First-principles data

I loss from cyclic CH(SiI)CHCHCHCH* to cyclic CH(Si)CHCHCHCH* and adsorbed I on Si-terminated Mo5Si3(110) by harmonic transition-state theory on rev-vdW-DF2 (remark: this method missed its lab check on barriers; the barrier may be far too high, as the path may not begin at the reactant's lowest pose) => 300 °C reverse rate constant per site at unit coverages, log10(k/s⁻¹) 2.7
Si2H6* → SiH3SiH2* + H* on Mo(110) precovered with 7.1 F/nm², slab cell with a surface area of 1.12 nm² by harmonic transition-state theory on optB88-vdW//rev-vdW-DF2 (remark: the same calculation in rev-vdW-DF2 missed its lab check on clean surfaces' barriers; the layer rearranges into a higher form than its reference, and a lower one may exist; an adsorbate has partly split) => 300 °C reverse rate constant per site at unit coverages, log10(k/s⁻¹) 11.2
reaction SiH3CH3* → CH3* + SiH3* on Ni/Si-terminated NiSi(111) precovered with 1.9 (EtCp) per nm², slab cell with a surface area of 1.54 nm² by harmonic transition-state theory on RPBE//rev-vdW-DF2 (remark: only an estimate, as no saddle converged) => 300 °C reverse rate constant per site at unit coverages, log10(k/s⁻¹) -9.1, log10 of the reactive sticking coefficient at 300 °C, neglecting site blocking by the layer -17.6
surface reaction COH_ads → OH_ads + C_ads at the Al/Co-terminated (110) surface of CoAl by harmonic transition-state theory on optB88-vdW//rev-vdW-DF2 (remark: the same calculation in rev-vdW-DF2 missed its lab check on barriers) => 300 °C reverse rate constant per site at unit coverages, log10(k/s⁻¹) 1.6
the reaction Ti(cyclo[CCHCHCHCH])Cl3* → TiCl3* + cyclo[CCHCHCHCH]* on Si-terminated C49-TiSi2(021) (axes a < c < b) by harmonic transition-state theory on RPBE//rev-vdW-DF2 (remark: the surface itself rearranges; the saddle has no imaginary mode on a rigid slab; a much lower path may exist; DFT didn't follow the whole path) => 300 °C reverse rate constant per site at unit coverages, log10(k/s⁻¹) 8.9
dissociation of Mo(NH2)(CO)5* into Mo(NH2)(CO)4* and CO* on Mo/N-terminated β-Mo2N(001) by harmonic transition-state theory on r²SCAN+rVV10//rev-vdW-DF2 (remark: the same calculation in rev-vdW-DF2 missed its lab check on barriers; a ligand is bound by another atom than usual; only an estimate, as no saddle converged) => 300 °C reverse rate constant per site at unit coverages, log10(k/s⁻¹) -4.5
dissociation step *Ir(C2H4)2 → *Ir(C2H4) + *C2H4 on the (100) facet of Ir by harmonic transition-state theory on RPBE//rev-vdW-DF2 => 300 °C reverse rate constant per site at unit coverages, log10(k/s⁻¹) 7.5
reaction Si2H6* → 2 SiH3* on Si-terminated PtSi(011) (axes b < a < c) precovered with 17.7 Pt per nm², slab cell with a surface area of 1.58 nm² by harmonic transition-state theory on r²SCAN+rVV10//rev-vdW-DF2 (remark: the same calculation in rev-vdW-DF2 missed its lab check on clean surfaces' barriers; a bond is so stretched that an adsorbate may be little more than its pieces; only an estimate, as no saddle converged; may be too fast, as any rise to the separated fragments isn't counted; a reactant or product has no intact minimum) => 300 °C reverse rate constant per site at unit coverages, log10(k/s⁻¹) -17.5